{"compound": "bare (111)-oriented nickel surface", "system": "ordered monolayer of the thiol C12H10S (R-SH → RS* + ½ H2, R = biphenyl-4-yl), areal density 3.21 nm⁻², 1-molecule supercell", "method": "r2SCAN+rVV10 on rev-vdW-DF2 geometries", "remark": "not checked against measurements; uncertain by about 0.2 μB", "Δμ_spin of the ferromagnetic slab (coated − uncoated) [μB per molecule]": -0.5}
{"compound": "bare Co(0001)", "system": "ordered monolayer of the carboxylic acid C12H24O3 (R-COOH → RCOO* + ½ H2, R = 11-hydroxyundecyl), 5.44 molecules per nm², 2 per cell", "method": "BEEF-vdW on rev-vdW-DF2 geometries", "remark": "not checked against measurements; uncertain by about 0.2 μB", "Δμ_spin of the ferromagnetic slab (coated − uncoated) [μB per molecule]": 0.0}